| Crystal | Case | Theory | Remark | Activation energy of diffusion [eV] |
|---|---|---|---|---|
| excess chlorine atom in a-W4N | mean over sampled cells, zero-point vibrations neglected | RPBE on rescaled r²SCAN geometries | not checked against measurements; a most stable site has a host atom moved to another place, and a lower one may have been missed; an unconverged hop may be higher; for H in metallic glasses such barriers are mostly above the measured ones; a learned potential made the glass | 2.96 |
| an extra C atom in amorphous Ti35Al15N50 | in one cell, at the highest saddle of the easiest endless path, with nearby atoms N 1.90, Ti 1.94, Ti 2.15, Ti 2.19 Å away, without zero-point energy | r²SCAN | not checked against measurements; the glass itself settled at a site, which makes this unsure; for H in metallic glasses such barriers are mostly above the measured ones; a learned potential made the glass | 3.32 |